Computed values

BaTiS4 in C2/c was studied in HSE06, where its electronic part of the relative permittivity (εel) equals 5.11, its refractive index n equals 2.26, its optical anisotropy Δn equals 0.226, its normal-incidence reflectivity from ε∞ equals 0.150 and its electronic polarizability equals 22.7 Å³ per formula unit.